DFT results

According to r2SCAN, GaNbIr<sub>2</sub> (No. 123) has a mean Bader effective charge Q<sub>B</sub> of Ir of -1.07 e, a mean Bader effective charge Q<sub>B</sub> of Nb of 1.33 e and a mean Bader effective charge Q<sub>B</sub> of Ga of 0.80 e.